β-ZrF4(100), ligand transfer F* + Ga(CH3)3 → CH3* + GaF(CH3)2, which hands CH3 to a top Zr atom (originally bonded to 6 F), 1.54 nm² cell by r²SCAN+rVV10 (remark: this method missed its lab check on barriers; a higher saddle may lie on the way; a lower path may exist; a more strongly bound state lies off this path) => overall activation barrier including product desorption (maximum energy increase from any state to a subsequent one) 2.02 eV
α-aluminum(III) oxide, Pt interstitial defect, M$_{tot}$ = 1 μ_B at q = +3, M$_{tot}$ = 0 μ_B at q = +2 by HISS (remark: the same atoms are lower as another defect; such values missed their lab check) => reorganization energy in charge state +3, from the optimized geometry of charge state +2 1.65 eV, Huang–Rhys factor on the q = +3 potential energy surface, starting from the q = +2 structure 28, effective vibrational energy ħΩ of the charge +3 state along the +3/+2 configuration coordinate 52 meV, reorganization energy in charge state +2, from the optimized geometry of charge state +3 1.79 eV, Huang–Rhys factor on the q = +2 potential energy surface, starting from the q = +3 structure 31, effective vibrational energy ħΩ of the charge +2 state along the +3/+2 configuration coordinate 52 meV
scandium and tungsten co-doped Hf$_{0.5}$Zr$_{0.5}$O$_2$, monoclinic P21/c polymorph, 6.25% and 3.12% of cation sites respectively, unstressed, disorder represented by a single Zr$_{15}$Hf$_{14}$Sc$_2$WO$_{64}$ quasirandom cell by HSE06 on r²SCAN+rVV10 geometries (remark: not checked against measurements) => top of the occupied states relative to that of the polar Pca2_1 phase, anion-aligned 0.02 eV, CBM position referenced to the CBM of the polar Pca21 phase, using anion alignment -0.12 eV
solid MgF$_2$ (P42/mnm), etch reaction MgF2(s) + Hacnac(g) → MgF(acnac)(g) + HF(g) (acnac = 4-iminopent-2-en-2-olate) by RPBE//r²SCAN+rVV10 (remark: only r2SCAN+rVV10 has a lab check's verdict) => total reaction energy per atom removed 2.57 eV